Calculated properties

Formula & Space group & Case & Method & Result \\
\hline
monoclinic hafnium(IV) oxide & P2_1/c, monoclinic & Nb–Sc complex (Nb_{Hf}–Sc_{Hf}), charge +1, spin 1/2, about C1 symmetry, nucleus: Hf with 7 O at 2.03 to 2.23 Å, 2.15 Å from the atom with the most spin & HSE06 & integrated spin magnetization in the atom's Voronoi volume -0.012 electrons; atomic s spin population ρ_s (PAW sphere) -0.001 electrons; p-orbital spin population in the atom's PAW sphere -0.001 electrons; d-orbital spin population in the atom's PAW sphere -0.013 electrons \\
4H-carborundum & P6_3mc, hexagonal & Ir substitutional on Si (Ir_{Si}), 4H polytype, charge -2, spin 3/2, on the hexagonal site of Si, about C3v symmetry, nucleus: Si with 4 C at 1.83 to 1.90 Å, 3.07 Å from the atom with the most spin, mean of 6 alike & r2SCAN on HSE06 geometries & integrated spin magnetization in the atom's Voronoi volume 0.046 electrons \\